* thermal ALD of Cu on Cu(111) using sequential pulses of Cu(acac)2, HI and H2, doses: 10 Pa for 2 s then 100 Pa for 10 s then 100 Pa for 10 s, with 5 s purges, acac: acetylacetonate: a mean-field microkinetic model on RPBE//rev-vdW-DF2 (worse than guessing on published processes) (remark: this model missed its lab check; the precursor already loosens a ligand as it lands; the model has no sink for the precursor's carbon, so any that stays limits growth; no growth of Cu; that may be false, as this functional puts deposition too far uphill) net growth per cycle (GPC) of Cu at 100 °C 0.00 atoms/nm², net growth per cycle (GPC) of Cu at 200 °C -0.011 atoms/nm²